PBEsol on HSE06 geometries gives the Ga_Sn-Al_Sn associate in rutile SnO₂ (space group P4₂/mnm) (charge -1, spin 1/2, about Cs symmetry, nucleus: Sn with 6 O at 2.05 to 2.09 Å, 4.79 Å from the atom with the most spin, mean of 2 alike) (remark: the isotropic part lacks core polarization) an isotropic ¹¹⁹Sn hyperfine coupling constant A_iso of 21.8 MHz and an anisotropic ¹¹⁹Sn hyperfine coupling constant b (A∥ = a + 2b) of -0.37 MHz.